HSE gives the (101) surface plane of Sr2GaTaO6 (strontium gallium tantalum oxide) (I4/m, tetragonal) (outermost layer a half-occupied layer of Ga, subsurface O, from the bulk band edges) an IP of 5.72 eV.
r²SCAN predicts that the (001) surface plane of BaAgP3O9 (P212121, orthorhombic) (outermost layer O, subsurface O and BaO, from the bulk band edges) has an IP of 5.61 eV.